First-principles data

At the r2SCAN level, CsFeO2 (I-42d) shows a formation energy of -1.8 eV/atom.
According to r2SCAN, Ge4P3H7 (P1) has a formation energy of 0.0 eV/atom.
According to rev-vdW-DF2, LiGeP (P3m1) has a formation energy of -0.3 eV/atom.
Experiment gives Bi2O3 (P21/c) a formation enthalpy of -573.9 kJ/mol. At the r2SCAN level, bismite (bismuth oxide) (nonmagnetic calculation) shows a formation energy of -1.3 eV/atom.
At the r2SCAN+rVV10 level, Cr$_2$Se$_2$BrCl (Pmm2, No. 25) shows a formation energy of -1.1 eV/atom.
According to r2SCAN+D4, Au(AsF$_6$)F$_2$ (P-1, No. 2) has a formation energy of -1.8 eV/atom.
At the PBE level, RePtB2 (R-3m) shows a formation energy of -0.1 eV/atom.
Measurements on LuH2 (Fm-3m) find a formation enthalpy of -49.5 kcal/mol, or -0.716 eV/atom (from dissociation pressures). According to r2SCAN, cubic lutetium dihydride has a formation energy of -0.8 eV/atom.
According to LDA, intermetallic LuThPt$_2$ (Pmmn, No. 59) has a formation energy of -1.2 eV/atom.
According to vdW-DF2, chlorotrifluorosilane (P2$_1$, No. 4) has a formation energy of -2.8 eV/atom.
According to r2SCAN, K2BiAuO4 (P-1) has a formation energy of -1.2 eV/atom.
According to r2SCAN, Y6PtAs2 (P-62m) has a formation energy of -1.0 eV/atom.
According to r2SCAN, NaBaZn3As3 (P4/nmm) has a formation energy of -0.7 eV/atom.
According to r2SCAN+U, Ca$_4$NiO$_5$ (calcium nickel oxide) (Immm, No. 71) has a formation energy of -2.8 eV/atom.
According to r2SCAN, intermetallic Ni$_3$Pt (P6$_3$/mmc, No. 194) has a formation energy of -0.1 eV/atom.
According to r2SCAN+D4, HClO (I-4) has a formation energy of -0.4 eV/atom.
At the r2SCAN level, CoSnSb (cobalt tin antimonide) (Pmn2$_1$, No. 31) shows a formation energy of 0.0 eV/atom.
According to r2SCAN+rVV10, NdYSnS (neodymium yttrium tin sulfide) (I4$_1$md, No. 109) has a formation energy of -1.6 eV/atom.
At the PBEsol level, Pb$_6$Te$_5$I$_2$ (C2/m, No. 12) shows a formation energy of -0.4 eV/atom.
At the r2SCAN level, intermetallic Zr$_5$RuSn$_2$ (I4/mcm, No. 140) shows a formation energy of -0.5 eV/atom.
At the r2SCAN+U level, Cd4CoI10 (I-4) shows a formation energy of -0.6 eV/atom.
According to r2SCAN, intermetallic LuYPt$_2$In (P4$_2$/mnm, No. 136) has a formation energy of -1.2 eV/atom.
At the r2SCAN level, TiNbO$_2$ (titanium niobium oxide) (R-3m, No. 166) shows a formation energy of -2.5 eV/atom.
At the r2SCAN level, Ti$_3$Fe$_3$C (titanium iron carbide) (P4/nmm, No. 129) shows a formation energy of -0.4 eV/atom.